Simulation summary

| Formula | Symmetry | Method | Magnetic moment [μ_B/atom] |
|---|---|---|---|
| monoclinic Zr5Ti7O24 | Pc, #7 | r²SCANh | 0.00 |
| rhombohedral HgPb2Sb2 | R-3m, #166 | vdW-DF3-opt2 | 0.00 |
| cubic Ba2LuSbO6 | Fm-3m, #225 | r2SCAN | 0.00 |
| triclinic Ag2V2O7 | P-1, #2 | r²SCANh | 0.00 |
| NiFeS4 | P21/c | r2SCAN | 0.00 |
| tetragonal BaNb7O9 | P4/mmm, #123 | PBEsol | 0.00 |
| Zr6P2N | P-62m | r2SCAN | 0.00 |
| orthorhombic Y2SeS2 | Immm, #71 | vdW-DF-cx | 0.00 |
| tetragonal Rh3P2 | P-4m2, #115 | r²SCAN+rVV10 | 0.00 |
| tetragonal Sc3Mo4 | I4/mmm, #139 | r2SCAN | 0.00 |
| LiPd2Sn | Fm-3m | r2SCAN | 0.00 |
| rhombohedral Bi2MgTe4 | R-3m, #166 | r²SCAN+rVV10 | 0.00 |
| Li6Mg3Ga | P21/m | r2SCAN | 0.00 |
| monoclinic Cu2Te3 | C2/m, #12 | r²SCAN+rVV10 | 0.00 |
| ZnMnGa4Se8 | P-4 | r²SCAN+rVV10 | 0.00 |
| stannite Cu2HgGeTe4 | - | HSE06 | 0.00 |
| orthorhombic CuP2Se | Pbca, #61 | r2SCAN | 0.00 |
| orthorhombic BiSc3Te2 | Immm, #71 | r²SCAN+rVV10 | 0.00 |
| InGeTe3 | R-3 | rev-vdW-DF2 | 0.00 |
| molysite (FeCl3) | - | r²SCAN+U+rVV10 | 0.00 |
| SrCdZn2S4 | I-42m | r2SCAN | 0.00 |
| tetragonal Li2MgSiTe4 | I-42m, #121 | HSE06 | 0.00 |
| Pd3Tl2S2 | R-3m | r²SCAN+rVV10 | 0.00 |
| cubic Zr3Ta3N | Fd-3m, #227 | r2SCAN | 0.00 |